Formula & Theory & Occupation n_4s per Ge atom & Mean energy of the filled germanium 4s states measured from the valence band edge [eV] & Occupation n_4p per Ge atom & Mean energy of the filled germanium 4p states measured from the valence band edge [eV] \\
\hline
4H-germanium & r2SCAN & 1.3 & -9.44 & 2.7 & -3.90 \\